| formula | space group | system | method | remark | result |
|---|---|---|---|---|---|
| polar tetragonal (P4mm) PbTiO3(001) slab between the (001) faces of two short-circuited platinum electrodes | - | 17 cation planes thick, ending in TiO2, at -2% biaxial strain, fcc Pt strained to fit the film, abrupt single-domain model, planes counted from the interface that the polarization points away from | r2SCAN+rVV10 | not checked against measurements | out-of-plane polar displacement of cations relative to anions in cation layer 1 0.41 angstrom; out-of-plane polar displacement of cations relative to anions in cation layer 2 0.65 angstrom; out-of-plane polar displacement of cations relative to anions in cation layer 3 0.46 angstrom; out-of-plane polar displacement of cations relative to anions in cation layer 4 0.66 angstrom; out-of-plane polar displacement of cations relative to anions in cation layer 5 0.46 angstrom; out-of-plane polar displacement of cations relative to anions in cation layer 6 0.65 angstrom |
| pre-reactive complex of the abstraction TaBr5 + SiH3 → TaBr4 + SiH3Br in the gas phase | - | spin doublet | PBE0-D3(BJ)//ωB97X-D3(BJ) | not checked against measurements; strong spin-orbit coupling is left out | relative enthalpy ΔH at 298 K (isolated reactants taken as zero) -21.6 kJ mol⁻¹ |
| β-Ga2O3 | C2/m | W on Ga's site, in its lowest form at each charge | r²SCAN | not checked against measurements | P_min (q = +3, EF at VBM), lowest principal value of the elastic dipole tensor Pij (P > 0 for expansion) 3.0 eV; intermediate principal value of the elastic dipole tensor (positive = expansive) for charge state +3, Fermi level at the VBM 10.1 eV; highest principal component of the elastic dipole tensor, P_max (charge state +3, Fermi level at the valence band maximum, positive for expansion of the host) 10.5 eV |
| amorphous SiO2 slab with 4.1 Si-bound CH3 groups per nm² of surface | - | etch step (*O)3Si(CH3) + H2O(g) → (*O)3Si(OH) + CH4(g) (H2O replacing CH3), reacting Si initially has nearest neighbors O at 1.61, 1.64 and 1.66 Å and C at 1.84 Å and loses its bond to the one at 1.84 Å, 1.45 nm² cell | r2SCAN+rVV10 | not checked against measurements; may include the release of crowding strain; one patch of a glass that a learned potential made; one site of one small amorphous model | reaction energy from separated reactants to separated products -1.25 eV; final-state energy relative to the separated reactants (products still adsorbed) -1.37 eV; desorption energy E_des of the volatile product 0.12 eV |
| N on O's site in amorphous In-Ga-Zn oxide (In:Ga:Zn = 4:1:1) | - | charge +1, as N bonded to an O, with O bonded to In at 2.21 Å, In at 2.23 Å, In at 2.59 Å, and N bonded to In at 2.11 Å, In at 2.16 Å | r²SCAN | a learned potential made the glass | d(O–N) 1.549 angstrom; highest harmonic vibrational frequency of the defect atoms (host fixed) 728 cm⁻¹; net atomic charge of that O from Bader analysis -0.94 e; net atomic charge of that N from Bader analysis -0.85 e |
| amorphous Al2O3 with 7.2 OH per nm² | - | reaction [C6H6N]* + Ru(tmm)(CO)3 → [C6H6N]Ru(tmm)(CO)2* + CO (Ru(tmm)(CO)3 = tricarbonyl(trimethylenemethane)ruthenium) at a full inhibitor layer of aniline (bound by aniline + OH* → C6H6N* + H2O; 4.5 per nm²), less one molecule per cell,, 1.11 nm² cell | r2SCAN+rVV10 | not checked against measurements; an unconfirmed saddle; one patch of a glass that a learned potential made; the slab has a lower form | ETS relative to the separated reactants 1.27 eV; activation barrier from the adsorbed state 1.79 eV |
| a free-standing (001) film of 6 cation layers cut from monoclinic (P21/c) ZrO2 | - | at -1.5% biaxial strain, bare | r2SCAN+rVV10 | not checked against measurements | mean cation Bader charge QB in cation layer 1 from the surface, averaged over the upper and lower faces 2.60 e; mean cation Bader charge QB in cation layer 2 from the surface, averaged over the upper and lower faces 2.67 e; mean cation Bader charge QB in cation layer 3 from the surface, averaged over the upper and lower faces 2.67 e |
| wurtzite GaN | P63mc | interstitial Ti, in the growth that favours it most, with chemical potentials relative to the elements of -2.6 eV for Ti | r2SCAN with HSE06 band edges | a lower state may be missing; an unsure finite-size correction; not checked against measurements | formation energy at the VBM for charge state +4 0.31 eV; formation energy at the VBM for charge state +3 1.15 eV; E_form (EF at midgap) 5.97 eV |